DFT results

Within LDA+U, KMnVF6 in P312 (-3% biaxial strain in the (0001) plane) is found to have a total magnetic moment per atom of 0.78 Bohr magnetons per atom. RbNa2Au3BiP in R3m was studied in r²SCAN, where its V/N equals 26.1 Å3/atom.